Simulation summary

r²SCAN predicts that Pt63K (space group Fm-3m) (remark: the magnetic order is undecided) has a net magnetic moment μ of 0.24 Bohr magnetons per atom.